{"compound": "BaNiRuAs2 (barium nickel ruthenium arsenide)", "space_group": "I-4m2, tetragonal", "method": "r2SCAN meta-GGA", "energy of formation [eV per atom]": -0.7}
{"compound": "MnRhPdCu", "space_group": "Pma2", "method": "r2SCAN meta-GGA", "energy of formation [eV per atom]": -0.2}
{"compound": "MgVP2O7", "space_group": "P-1", "method": "r2SCAN+U", "energy of formation [eV per atom]": -2.6}
{"compound": "lithium scandium bromide", "space_group": "C2, monoclinic", "method": "r2SCAN+rVV10", "energy of formation [eV per atom]": -1.8}
{"compound": "CsLuBeSe3 (cesium lutetium beryllium selenide)", "space_group": "Cmcm, orthorhombic", "method": "r2SCAN+rVV10", "energy of formation [eV per atom]": -1.6}
{"compound": "Nb2Ni3S8 (niobium nickel sulfide)", "space_group": "Pbam, orthorhombic", "method": "r2SCAN meta-GGA", "energy of formation [eV per atom]": -0.9}
{"compound": "YSc2In3Te6", "space_group": "C2/m", "method": "r2SCAN+rVV10", "energy of formation [eV per atom]": -1.0}
{"compound": "LiAgTc2O8 (lithium silver technetium oxide)", "space_group": "P-3m1, trigonal", "method": "r2SCAN meta-GGA", "energy of formation [eV per atom]": -1.5}
{"compound": "Sr2Pt4Si2As", "space_group": "I-4m2, tetragonal", "method": "r2SCAN meta-GGA", "energy of formation [eV per atom]": -1.0}
{"compound": "Y3ZrO (yttrium zirconium oxide)", "space_group": "Pm-3m, cubic", "method": "r2SCAN meta-GGA", "energy of formation [eV per atom]": -1.2}
{"compound": "niobium pentoxide", "space_group": "P1, triclinic", "method": "r2SCAN meta-GGA", "energy of formation [eV per atom]": -2.9, "observed": "Nb2O5 (phase not stated): formation enthalpy = -1910 kJ/mol (298 K)"}
{"compound": "Sc3RuPd2Ge3 (scandium ruthenium palladium germanide)", "space_group": "Amm2, orthorhombic", "method": "r2SCAN meta-GGA", "energy of formation [eV per atom]": -0.9}
{"compound": "ScInGe (scandium indium germanide)", "space_group": "Cmcm, orthorhombic", "method": "r2SCAN meta-GGA", "energy of formation [eV per atom]": -0.5}
{"compound": "intermetallic TiFe4In", "space_group": "F-43m, cubic", "method": "r2SCAN meta-GGA", "energy of formation [eV per atom]": -0.1}
{"compound": "RbK4At5", "space_group": "Immm, orthorhombic", "method": "r2SCAN+rVV10", "energy of formation [eV per atom]": -1.5}
{"compound": "tetragonal potassium borohydride", "method": "r2SCAN meta-GGA", "energy of formation [eV per atom]": -0.5, "observed": "KBH4 (Fm-3m): formation enthalpy = -226.77 kJ/mol, or -0.39172 eV/atom"}
{"compound": "Nb2WTe4Se2", "space_group": "R3m, rhombohedral", "method": "r2SCAN+rVV10", "energy of formation [eV per atom]": -0.5}
{"compound": "K2TlInBr6 (potassium thallium indium bromide)", "space_group": "R3, rhombohedral", "method": "r2SCAN+rVV10", "energy of formation [eV per atom]": -1.4}
{"compound": "intermetallic MgRu5Al6", "space_group": "Immm, orthorhombic", "method": "r2SCAN meta-GGA", "energy of formation [eV per atom]": -0.7}
{"compound": "K6TlF12 (potassium thallium fluoride)", "space_group": "R-3, rhombohedral", "method": "r2SCAN meta-GGA", "energy of formation [eV per atom]": -2.3}
{"compound": "LiHC2O2", "space_group": "P-1, triclinic", "method": "r2SCAN meta-GGA", "energy of formation [eV per atom]": -1.1}
{"compound": "Sr3Bi5", "space_group": "Fdd2", "method": "r2SCAN+rVV10", "energy of formation [eV per atom]": -0.8}
{"compound": "intermetallic Ca2Pd3PtSn4", "space_group": "P-4m2, tetragonal", "method": "r2SCAN meta-GGA", "energy of formation [eV per atom]": -0.7}
{"compound": "intermetallic SrPdBi", "space_group": "I41md, tetragonal", "method": "r2SCAN+rVV10", "energy of formation [eV per atom]": -0.8}
{"compound": "Ag5PtCl12", "space_group": "P-1", "method": "r2SCAN+rVV10", "energy of formation [eV per atom]": -0.6}
{"compound": "C16H28Cl2Pt", "space_group": "P-1, triclinic", "method": "r2SCAN+rVV10", "energy of formation [eV per atom]": -0.2}
{"compound": "intermetallic Zr2Ni6Al", "space_group": "P-3m1, trigonal", "method": "r2SCAN meta-GGA", "energy of formation [eV per atom]": -0.4}
{"compound": "YScCu2Ge2", "space_group": "P-3m1", "method": "r2SCAN meta-GGA", "energy of formation [eV per atom]": -0.7}
{"compound": "intermetallic Y12MgNi6", "space_group": "Im-3, cubic", "method": "r2SCAN meta-GGA", "energy of formation [eV per atom]": -0.3}
{"compound": "LaCrF7", "space_group": "P21/c", "method": "r2SCAN+U", "energy of formation [eV per atom]": -3.5}
{"compound": "Cs3Sc2Br9", "space_group": "P63/mmc", "method": "r2SCAN+rVV10", "energy of formation [eV per atom]": -2.1}
{"compound": "C8H8BrNO", "space_group": "P-1, triclinic", "method": "r2SCAN+rVV10", "energy of formation [eV per atom]": -0.1}